amorphous-phase VSi₂, quenched melt, initial moments set parallel | r2SCAN on PBEsol geometries (remark: some moments ended antiparallel, which may not be the lowest order; not fully relaxed; this functional tends to overestimate metals' moments; a learned potential made the glass) | mean size of an atom's magnetic moment: 0.06 μB | largest size of an atom's magnetic moment: 0.98 μB
isolated slab with 6 metal-atom layers built from bulk P21/c ZrO₂ in the (1̄11) orientation, bare film, 1 Zr replaced by Sn per 44 Å², dopants one cation layer below the surface | r2SCAN+rVV10 (remark: not checked against measurements) | solution energy (taking up rutile SnO2 and giving off monoclinic ZrO2): 0.482 eV per Sn | change on doping in the vacuum-level step (face near the dopants minus far face): -0.01 eV
ScF3(100) at its fivefold site, reaction Sc* + 3 F* + CF3COOH(g) → Sc vacancy + ScF2(CF3COO)(g) + HF(g) at a top Sc atom (originally bonded to 5 F), 1.62 nm² cell | rev-vdW-DF2//r2SCAN+rVV10 (remark: r2SCAN+rVV10 missed its lab check on which materials etch; includes a rearrangement of the surface; the vacancy's form may be peculiar to r2SCAN+rVV10) | overall reaction energy per atom removed: 4.75 eV
reaction Hf(CH3)(NH3)Cp2* → Hf(CH3)(NH2)Cp2* + H* on Hf/N-terminated HfN(100) | RPBE//rev-vdW-DF2 | activation barrier from the adsorbed reactant: 0.11 eV